First-principles data

## LiSbSe2 (R-3m)
AFQMC on cohesion (against r2SCAN) results
ΔE_coh (AFQMC − DFT): 0.13 eV/atom

## Na2GeS3 (P21/c)
hybrid DFT (HSE06) results
calculated minimum direct band gap: 3.68 eV

## Sr2AuSb (Fm-3m)
vdW-DF-cx results
formation energy: -0.97 eV/atom

## KGeON (Pca21)
DFT (r2SCAN) results
formation energy: -1.17 eV/atom

## Ca2Mn3O8 (C2/m)
hybrid DFT (HSE06) results
formation energy: -2.21 eV/atom

## Zr2Fe3Ge (P63/mmc)
DFT (r2SCAN) results
crystallographic density Dx: 7.75 g/cc
decomposition energy (negative if stable): 40 meV/atom
energy of cohesion: 5.27 eV/atom
total density of states (TDOS) at EF: 0.45 per eV per atom

## Ba3Si6O12N2 (P-3)
the RPA on formation and cohesion (on r2SCAN's orbitals) results
atomisation energy per atom within the random phase approximation (RPA): 6.05 eV/atom
RPA energy of formation ΔEf: -2.95 eV/atom

## Ca2Pd2Ge (Fdd2)
DFT (r2SCAN) results
volume per atom: 21.4 Å^3/atom

## CaB2C6 (Fmm2)
hybrid DFT (HSE06) results
volume per atom: 11.4 Å^3/atom

## KCu2NbS4 (Ama2)
r2SCAN+rVV10 results
formation energy: -0.98 eV/atom

## wolframite nickel tungstate
a test of r2SCAN's magnetic order (no splitting calculated) results
remark: not an altermagnet
HSE06 mean altermagnetic band splitting: 0.000 eV

## YMnGe (Pnma)
DFT (r2SCAN) results
formation energy: -0.70 eV/atom